{"formula": "V_O near the a-Al2O3/1L-WSe2 interface", "case": "interface 1, depth 4.1 Å into a-Al2O3, 4 aluminum neighbors", "xc": "HISS", "remark": "one site in one model; shallow levels aren't counted; includes a wider rearrangement of the stack; a lower structure may be missing", "most stable charge state from VBM to CBM of ML WSe2 [e]": 2}